{"compound": "the aqueous cleavage of the Si-H bond of SiH2(SiH3)-H (a cluster model of silicon) by OH⁻", "system": "3 further explicit waters, etchant at 1 mol/L, associative path", "method": "PBE0-D3(BJ)/SMD//B3LYP-D4", "remark": "this method missed its lab check; the change with temperature is unreliable", "log₁₀(k_TST/s⁻¹) per bond (80 °C, [etchant] = 1 M)": 2.1}
{"compound": "aqueous-phase attack of the OH⁻ ion that cleaves the Si–N bond of Si(OH)₃-NHSiH₃ (a cluster representing silicon nitride)", "system": "extra explicit waters: 3, etchant: 1 M, mechanism: associative", "method": "r2SCAN-D4/SMD//B3LYP-D4", "remark": "this method missed its lab check; the change with temperature is unreliable; ωB97M-V's Si-N barriers are far below those from measured etch rates", "log₁₀(k_TST/s⁻¹) per bond (80 °C, [etchant] = 1 M)": 4.8}
{"compound": "aqueous cleavage of the In-N bond of [In(OH)3-NH2]⁻ (a cluster model of InN in an alkali) by H2O2 (keeping its O-O bond)", "system": "3 added explicit waters, c(etchant) = 1 mol/L, via initial addition of the new group to the metal", "method": "ωB97M-V/C-PCM//B3LYP-D4", "remark": "this method missed its lab check; the change with temperature is unreliable; the metal has fewer neighbors than in many solids, so may react far more easily than its film; the metal may hold too few waters; ωB97M-V's barriers on metals are below measured ones", "log₁₀(k_TST/s⁻¹) per bond (80 °C, [etchant] = 1 M)": 7.7}
{"compound": "aqueous cleavage of the Hf-O bond of Hf(OH)3-OTi(OH)3 (a cluster model of doped or mixed HfO2) by HF with H3O⁺", "system": "extra explicit H2O: 3, etchant: 1 mol/L, preassociated, pathway: metal binds incoming ligand first", "method": "LC-ωPBE-D3(BJ)/SMD//B3LYP-D4", "remark": "this method missed its lab check; the change with temperature is unreliable; rough, as its top isn't a saddle; the metal has fewer neighbors than in many solids, so may react far more easily than its film; the metal may hold too few waters; ωB97M-V's barriers on metals are below measured ones; forms with a further bridge, which can be much lower, were left out", "log10 of the Eyring rate constant per bond (s⁻¹) at 80 °C and 1 M preassociated etchant": 2.7}
{"compound": "aqueous SiHF₂-H + OH⁻ reaction (Si-H bond broken)", "system": "extra explicit waters: 3, etchant: 1 M, mechanism: associative", "method": "ωB97M-V/C-PCM//B3LYP-D4", "remark": "this method missed its lab check; the change with temperature is unreliable; another path, with a much lower barrier, may be taken instead", "log₁₀(k_TST/s⁻¹) per bond (80 °C, [etchant] = 1 M)": 1.4}
{"compound": "oxidation of the Ge–Si linkage in the SiGe model compound Ge(GeH₃)₂(OH)–SiH₃ with AcOOH in H2O", "system": "stepwise oxidation mechanism, 3 additional explicit waters, etchant concentration 1 mol/L", "method": "ωB97M-V/C-PCM//B3LYP-D4", "remark": "this method missed its lab check; the change with temperature is unreliable; the vibrations don't confirm a saddle; ωB97M-V's barriers for Ge and SiGe are far above those from measured etch rates", "log₁₀(k_TST/s⁻¹) per bond (80 °C, [etchant] = 1 M)": -0.5}
{"compound": "the aqueous cleavage of the Si-H bond of Si(GeH3)(SiH3)(OH)-H (a cluster model of SiGe) by HF2⁻", "system": "3 further explicit waters, etchant at 1 mol/L, associative path", "method": "r2SCAN-D4/SMD//B3LYP-D4", "remark": "this method missed its lab check; the change with temperature is unreliable", "log₁₀(k_TST/s⁻¹) per bond (80 °C, [etchant] = 1 M)": 5.0}
{"compound": "the aqueous cleavage of the Si-O bond of SiF3-OSi(OH)3 (a cluster model of SiO2) by water (helped by H2PO4⁻)", "system": "3 further explicit waters, etchant at 1 mol/L, associative path", "method": "LC-ωPBE-D3(BJ)/SMD//B3LYP-D4", "remark": "this method missed its lab check; the change with temperature is unreliable; a lower path may exist", "log₁₀(k_TST/s⁻¹) per bond (80 °C, [etchant] = 1 M)": 5.7, "log₁₀(k_TST/s⁻¹) per bond (160 °C, [etchant] = 1 M)": 6.9}